Computed values

Task: estimate the transition-state theory on rev-vdW-DF2//r2SCAN+rVV10 (no better than guessing on published processes) result for the initial uptake of MoO2Cl2 after the inhibitor trichloro(propyl)silane (100 Pa; a full layer wherever it stays) on clean Mo(110) vs. a-Si3N4 bearing 4.3 NH2/nm² and 4.3 NH/nm² (precursor at 10 Pa) (remark: this method missed its lab check on sticking probabilities; first steps on ideal surfaces, not a film's selectivity; one patch of a glass that a learned potential made; the limits are for a further step that takes 1 s or no time; the slab has a lower form; this approach missed its lab check on selectivity; uptake on Mo(110) may be too high; uptake on Si3N4 is rough).
Answer: lower limit of the common logarithm of the Mo(110)-to-Si3N4 uptake-rate ratio at 250 °C 4.4 and upper end of the range of log10(rate on Mo(110) / rate on Si3N4) for uptake at 250 °C 10.9

Q: What does PBE0-D3(BJ) give for the gas-phase reaction GeCl3(NHEt) → GeCl3(NH2) + C2H4 (remark: not checked against measurements)?
A: The H_TS − H_reactants at 298 K, single step is 290.7 kJ mol⁻¹ and the one-step activation entropy at 298 K and 1 bar is 7 J/(mol K).

Task: estimate the DFT (PBEsol) result for adsorbed atomic Cl on the (110) surface of Mo [Im-3m] (unreconstructed, with the step along [1-11], on the vicinal (5 4 -1) surface with terraces 11.5 Å wide, one Cl per 8.1 Å of step, with Cl in the terrace's middle, bonded to 3 Mo of the terrace) (remark: converged only to about 0.04 eV).
Answer: ΔΦ relative to the clean surface -0.08 eV

Q: What does DFT (r2SCAN) give for an O atom (bonded to 1 In, 2 Ga and 1 Zn; 3.07 Å from the defect) at an O vacancy holding one H (charge +1; as H on metal; the missing O was bonded to 3 In and 1 Zn; nearest metals In at 2.1 Å, In at 2.1 Å, In at 2.5 Å, Zn at 2.7 Å and Ga at 3.1 Å) in a-InGaZnO4 model prepared by cooling at 3 K/ps (remark: not checked against measurements; a learned potential made the glass; without the cell's charged background, about 0.2 eV higher per unit of positive charge; with the core hole its sign may differ)?
A: The O 1s binding energy shift in the initial-state approximation, relative to the O mean in the pristine film is -0.13 eV and the initial-state O 1s core-level shift (CLS) from the same atom's binding energy in the pristine structure is 0.12 eV.

Q: What does PBE0-D3(BJ)/SMD//B3LYP-D4 with no outer waters give for the aqueous conversion of [Mg(SO4)(H2O)5] (octahedral, singlet, ligand bound by 1 sulfuryl O) to [Mg(SO4)(H2O)4] (trigonal bipyramidal, singlet, ligand bound by 1 sulfuryl O) (balanced by liquid water; ligand, in any protonation state: sulfate) (remark: not checked against measurements)?
A: The standard-state Gibbs free energy change (25 °C) is 14.7 kJ mol⁻¹.

Q: What does r2SCAN+rVV10 give for the reaction HfCp(NMe2)3 → C11H22HfN3* + H* (by C-H scission; HfCp(NMe2)3 = (cyclopentadienyl)tris(dimethylamido)hafnium) at a full inhibitor layer of ethanol (bound by EtOH → C2H5O* + ½ H2; 4.7 per nm²), less one molecule per cell, on bare Cu(111) slab (1.48 nm² cell) (remark: the inhibitors move aside, over an unknown barrier)?
A: The q_Bader of the reacting Cu atom at the transition state is 0.12 e, the q_Bader of the reacting C atom at the transition state is 0.47 e and the q_Bader of the reacting H atom at the transition state is -0.25 e.

Q: What does PBEsol (partly with r2SCAN force constants) + T-matrix and Boltzmann transport give for Sn on Al's site in wurtzite AlN [P63mc] (charge +1, no free-carrier scattering, 1e20 defects/cm³, averaged over directions) (remark: the same calculation in r2SCAN missed its lab check on dopants that give free carriers; the defect's scattering is probably a little low)?
A: The reduction in lattice thermal conductivity at room temperature is 60 % and the increase in thermal resistivity at room temperature is 4.8 m K/kW.

Q: What does RPBE on rescaled r2SCAN geometries give for a freestanding 2.99-nm-thick (111)-oriented thin film of aluminum [Fm-3m] (13 atomic layers, 300 K, current along [10-1]) (remark: not checked against measurements)?
A: The Sharvin conductance per unit width with E_F shifted by -0.2 eV is 47.5 G₀/nm, the Sharvin conductance per unit width with E_F shifted by -0.1 eV is 45.0 G₀/nm, the Sharvin conductance per unit width with E_F shifted by +0.1 eV is 46.3 G₀/nm and the Sharvin conductance per unit width with E_F shifted by +0.2 eV is 48.3 G₀/nm.

Task: estimate the HSE06 on r2SCAN+rVV10 geometries result for Ba-substituted perovskite SrZrO3 (2 Ba on Sr sites per 8 formula units) (one quasi-random cell, stress-free) (remark: not checked against measurements).
Answer: relative energy ΔE referenced to 0.75 perovskite SrZrO3 and 0.25 perovskite BaZrO3 41.5 meV per formula unit

Task: estimate the ωB97M-V//ωB97X-D3(BJ) result for the gas-phase dissociation GeH2(NMe3) → GeH2 + NMe3 (remark: not checked against measurements).
Answer: bond cleavage energy at 0 K 1.15 eV

Q: What does rev-vdW-DF2 give for TaBr5 [Pnma]?
A: The ω_max (no LO–TO splitting) is 261 cm^-1, the zero-point energy is 0.021 eV per atom and the molar vibrational entropy at 298 K (per mole of formula units) is 275.9 J/(mol K).

Task: estimate the harmonic transition-state theory on rev-vdW-DF2 result for the reaction H2* + I* → HI* + H* on Al-terminated θ-CuAl2(001) (remark: this method missed its lab check on barriers; only an estimate, as no saddle converged).
Answer: log10 k_fwd (s⁻¹ per site, unit coverages) at 200 °C -3.6, log10 k_fwd (s⁻¹ per site, unit coverages) at 300 °C -1.2, log10 k_fwd (s⁻¹ per site, unit coverages) at 400 °C 0.5 and log10 k_b (s⁻¹ per site, unit coverages) at 300 °C 12.9

Q: What does PBE0-D3(BJ)//ωB97X-D3(BJ) give for the gas-phase ion-pair formation e⁻ + SnF3I → SnF2I⁺ + F⁻ + e⁻ (remark: not checked against measurements)?
A: The thermodynamic energy threshold E_thr at 0 K is 10.11 eV.

Q: What does r2SCAN+rVV10 give for polar orthorhombic (Pca21) Hf0.5Zr0.5O2 with Ba on 3.12% of the cation sites and compensating vacancies on 1.56% of the O sites ((111) film at +3% biaxial strain, one quasi-random Zr16Hf15BaO63 cell) (remark: not checked against measurements)?
A: The cell parameter a is 5.342 Å, the b-axis length is 5.110 Å and the c lattice parameter is 5.138 Å.

Task: estimate the DFT (r2SCAN) result for wurtzite AlN with B on 16.7% of the cation sites, with the dopants filling whole columns along c (stress-free, Al40B8N48 cell, lowest unconstrained path found for polarization reversal in 48 formula units) (remark: not checked against measurements).
Answer: ferroelectric switching barrier 87.0 meV per formula unit

Task: estimate the ωB97M-V//ωB97X-D3(BJ) result for the gas-phase dissociation C6F14⁺ → n-C4F9⁺ + C2F5 (parent molecule: perfluorohexane) (remark: not checked against measurements).
Answer: dissociation energy at 0 K 0.88 eV

Task: estimate the HSE06 on r2SCAN+rVV10 geometries result for zb-ZnO:Mg with Mg on 25% of cation sites (stress-free, one quasi-random Zn36Mg12O48 cell) (remark: not checked against measurements).
Answer: E_VBM − E_VBM(wurtzite), aligned at the anions -0.09 eV and ΔCBM vs. wurtzite, anion alignment -0.07 eV

Task: estimate the r2SCAN+rVV10//rev-vdW-DF2 result for adsorbed AlH(N(CH3)2)2 on Al3Sc(111) (Al/Sc termination) (remark: the same calculation in rev-vdW-DF2 missed its lab check).
Answer: energy of adsorption (negative = exothermic) -2.23 eV and reaction energy to form it from solid aluminum and gaseous CH4, NH3 and H2 1.99 eV

Q: What does transition-state theory on rev-vdW-DF2//r2SCAN+rVV10 give for (cyclopentadienyl)tris(dimethylamido)hafnium adsorbed on a full inhibitor layer of benzaldehyde (bound by benzaldehyde → C7H5O* + ½ H2; 2.5 per nm²) on bare Ru(0001) slab (1.57 nm² cell, gas at 10 Pa) (remark: not checked against measurements; with estimated vibrations)?
A: The log10 of the equilibrium fractional coverage by the intact molecule at 250 °C, ignoring reactions is -7.9.

Q: What does DFT (r2SCAN) give for the Σ13 (320)[001] symmetric tilt grain boundary in fcc Au?
A: The shortest gold-gold distance is 2.65 Å.

Task: estimate the DFT (PBEsol) result for titanium nitride [Fm-3m] (under a constant hydrostatic pressure of 8 GPa, in tension along [100], other stresses relaxed, stress and strain counted from the hydrostatic state) (remark: past the first instability in r2SCAN).
Answer: true tensile stress at 10% strain 38.8 GPa, true tensile stress at 12.5% strain 41.4 GPa, true tensile stress at 15% strain 42.1 GPa, true tensile stress at 17.5% strain 41.6 GPa and true tensile stress at 20% strain 40.4 GPa

Task: estimate the PBEsol + transition-state theory with r2SCAN vibrations result for Al–Ca vacancy pair in CaAl2 [Fd-3m] (remark: the same calculation in r2SCAN missed its lab check on diffusion in compounds).
Answer: log₁₀ of the defect's own diffusivity (cm²/s, not multiplied by defect concentration) at 300 °C -8.8

Q: What does LAK on r2SCAN geometries give for a Zn atom (bonded to 4 O; 3.44 Å from the defect) at interstitial H (charge -1; as H on metal; nearest metals Zn at 1.7 Å, In at 2.0 Å, In at 2.6 Å, Zn at 3.0 Å and Ga at 3.1 Å) in a-InGaZnO (In:Ga:Zn = 5:1:6) (remark: such values missed their lab check; a learned potential made the glass; usually not the lowest form at this charge)?
A: The C_Q (e²qQ/h) of ⁶⁷Zn is -17.1 MHz.

Q: What does r2SCAN-D4//ωB97X-D3(BJ) give for the formation of SiHCl2 and H2O from SiH2Cl2 and OH via gas-phase abstraction?
A: The reaction enthalpy ΔH_r (298 K) is -114.2 kJ mol⁻¹.

Task: estimate the HSE06 on r2SCAN geometries result for an O atom (bonded to 2 In and 2 Ga; 2.78 Å from the defect) at an O vacancy holding one H (charge +1; as H on metal; the missing O was bonded to 3 In and 1 Ga; nearest metals Ga at 1.8 Å, In at 2.3 Å, In at 2.4 Å, Ga at 3.2 Å and In at 3.3 Å) in amorphous InGaO_x (In/Ga = 1/1) (remark: such values missed their lab check; a learned potential made the glass; the sign means little, as η is near 1).
Answer: ¹⁷O quadrupole coupling C_Q (eQV_zz/h) -2.43 MHz

Task: estimate the DFT (r2SCAN) result for Se on Nb's site at the top of the slip by 1/2[1-11] on (110) in Nb [Im-3m] (remark: not checked against measurements).
Answer: segregation energy at the site closest to the fault plane (negative = bound) -0.436 eV and Δγ per 1% of sites (dilute random solution estimate) -6.3 mJ/m²

Q: What does r2SCAN+rVV10 give for polar orthorhombic (space group No. 29) ZrO2 with La on 6.25% of cation sites, compensating V_O on 1.56% and uncompensated V_O on 3.12% of O sites (stress-free, one quasi-random Zr30La2O61 cell) (remark: not checked against measurements)?
A: The cell parameter a is 5.286 Å, the b-axis length is 5.086 Å and the c lattice parameter is 5.116 Å.

Q: What does transition-state theory on optB88-vdW//r2SCAN+rVV10 give for H2 adsorbed on O-Ru(PhEt)(Et-chd·H)* on a-Al2O3 (7.2 OH per nm²), formed by reaction of Ru(PhEt)(Et-chd) with O-H* (1.11 nm² cell) (remark: not checked against measurements; one patch of a glass that a learned potential made; the slab has a lower form)?
A: The Arrhenius activation energy E_a,des for desorption of the intact molecule, T = 250 °C is 0.06 eV, the decadic logarithm of the molecular desorption rate constant in s⁻¹ at 150 °C is 12.1, the decadic logarithm of the molecular desorption rate constant in s⁻¹ at 250 °C is 12.2, the decadic logarithm of the molecular desorption rate constant in s⁻¹ at 350 °C is 12.3 and the decadic logarithm of the molecular desorption rate constant in s⁻¹ at 450 °C is 12.3.

Task: estimate the HSE06-D3(BJ)//r2SCAN+rVV10 with a CCSD(T) cluster correction result for the etch step (*N)2(*NH)SiF + HCl(g) → (*N)(*NH)SiClF + *NH (HCl breaking the Si-N back bond (to *N)) on OH/NH-terminated β-Si3N4(0001) (6.0 OH/nm², 6.0 NH/nm²) (1.50 nm² cell) (remark: not checked against measurements; the surface is metastable, as it has a lower form).
Answer: adsorption energy ΔE_ads of the unreacted species (more negative = more strongly bound) -0.26 eV and reaction energy from separated reactants to product 1.33 eV

Q: What does CCSD(T)//ωB97X-D3(BJ) give for the dissociative attachment process e + SnOI2 → I + SnOI⁻ in the gas phase (remark: not checked against measurements)?
A: The thermodynamic energy threshold E_thr at 0 K is -1.59 eV.

Q: What does rev-vdW-DF2//r2SCAN+rVV10 give for the etch step *Pt + *O → PtO(g) (the Pt is an adatom, and takes O from the terrace) on Pt(111) with a terrace O density of 0.9 per nm² (1.07 nm² cell) (remark: not checked against measurements; its electronic state is in doubt; the open-shell product is less sure)?
A: The ΔE_rxn (to separated products) is 3.55 eV and the desorption energy of the gaseous product from its lowest adsorbed form found is 3.91 eV.

Q: What does r2SCAN+rVV10 give for bis(cyclopentadienyl)dimethylhafnium adsorbed on bare C54-TiSi2(001) (1.57 nm² cell) (remark: a lower, reacted state exists; the slab has a lower form)?
A: The supercell dipole moment change due to adsorption, positive when the positive end points to the vacuum is 0.91 e Å, the work function change upon adsorption is -1.05 eV, the zero-point energy (ZPE) contribution to the adsorption energy is 0.01 eV and the harmonic-limit adsorption entropy at 250 °C, 1 bar is -190 J/(mol K).